DFT results

We ran DFT-LDA on Sb replacing Te (site 1 of 2) in Mo2SSeTe2 (No. 156) (1 of 8 replaced) (remark: doubtful: it includes the strain energy of another functional's geometry) and found that its substitution energy is 0.71 eV.
When Bi substituting for Te (site 2 of 3) in WMoSeTe3 (P-3m1) (1 in 18) is calculated with optB88-vdW (remark: doubtful: it includes the strain energy of another functional's geometry), the substitution energy is 1.46 eV.
We ran PBE+D3(BJ) on As replacing S (site 3 of 6) in W2SnS6 (No. 156) (1 of 24 replaced) and found that its substitution energy is 1.75 eV.
We ran vdW-DF-cx on Ga replacing Ge (next to 5 Ge and 5 W) in WGeSi (No. 38) (1 of 8 replaced) (remark: doubtful: it includes the strain energy of another functional's geometry) and found that its substitution energy is -0.30 eV.
We ran AM05 on Se replacing P in In3P2As (No. 164) (1 of 8 replaced) and found that its substitution energy is -1.06 eV.
We ran MACE-MPA-0+D3(BJ) (machine-learned potential) on Cd replacing Ga in Sc2InGaO6 (No. 146) (1 of 4 replaced) and found that its substitution energy is 3.19 eV.
When Al replacing Zn (site 3 of 3) in CoZn3O4 (No. 6) (1 of 12 replaced) is calculated with GGA-PBEsol, the substitution energy is -2.75 eV.
We ran PET-OMAD-S (machine-learned potential) on I substituting for Se (3-fold site) in Bi2Sb2Se3Te3 (P-1) (1 in 9) and found that its substitution energy is -0.02 eV.
We ran GGA-PBEsol on Ge replacing vanadium in GaVC2 (No. 160) (1 of 7 replaced) (remark: doubtful: it includes the strain energy of another functional's geometry) and found that its substitution energy is 1.91 eV.
When As replacing Ge (site 2 of 3) in ordered WGe0.75Si1.25 (No. 38) (1 of 6 replaced) is calculated with DFT-LDA (remark: doubtful: it includes the strain energy of another functional's geometry), the substitution energy is 0.39 eV.
We ran AM05 on Fe replacing Mn in MnAl2O4 spinel (1 of 8 replaced) (remark: doubtful: it includes the strain energy of another functional's geometry) and found that its substitution energy is 1.21 eV.
We ran vdW-DF-cx on Sb replacing Se in CdZn3S3Se (No. 8) (+1.6% biaxial strain in the (001) plane (indexed on the ordered cell), 1 in 4) (remark: doubtful: it includes the strain energy of another functional's geometry) and found that its substitution energy is 2.45 eV.
We ran GGA-PBEsol on Bi replacing Zn in BeZnO2 (No. 122) (1 of 8 replaced) (remark: doubtful) and found that its substitution energy is 4.49 eV.
When Te replacing I (3-fold site) in Cr5P4I4 (No. 156) (1 of 8 replaced) is calculated with GGA-PBEsol, the substitution energy is 0.56 eV.
When Pb replacing Al in AlGaO3 (No. 2) (1 of 6 replaced) is calculated with GGA-PBEsol, the substitution energy is 7.20 eV.
We ran r²SCAN+rVV10 on Mn replacing Mo in NbMoN2 (No. 187) (1 of 9 replaced) and found that its substitution energy is -1.76 eV.
We ran PET-MAD-S 1.6+D3(BJ) (machine-learned potential) on P replacing S in ordered CdSe0.75S0.25 (No. 215) (1 of 4 replaced) and found that its substitution energy is 2.10 eV.
When Al substituting for Si in stannite Cu2HgSiTe4 (I-42m) (1 in 4) is calculated with revPBE (remark: doubtful: it includes the strain energy of another functional's geometry), the substitution energy is -0.98 eV.
We ran SevenNet-l3i5 (machine-learned potential) on C replacing N in cubic spinel Ge3N4 (1 of 16 replaced) and found that its substitution energy is 2.10 eV.
We ran PET-OMat-S+D3(BJ) (machine-learned potential) on Cl substituting for S in CdZnSSe (Pmm2) (1 in 8) and found that its substitution energy is 0.19 eV.
When Ta replacing Mo (site 3 of 3) in ordered W0.25Mo0.75S2 (No. 25) (1 of 6 replaced) is calculated with PBE+D3(BJ), the substitution energy is -0.46 eV.
We ran r2SCAN meta-GGA on Hf substituting for Ti in TiSnS4 (P2/m) (1 in 4) (remark: doubtful: it includes the strain energy of another functional's geometry) and found that its substitution energy is -1.03 eV.
When Zn replacing In in InGaSSe (No. 160) (1 of 7 replaced) is calculated with DFT-LDA (remark: doubtful: it includes the strain energy of another functional's geometry), the substitution energy is 0.60 eV.
We ran r2SCAN meta-GGA on Sn replacing Al in Al2Cu (No. 164) (1 of 18 replaced) (remark: doubtful: it includes the strain energy of another functional's geometry) and found that its substitution energy is 1.05 eV.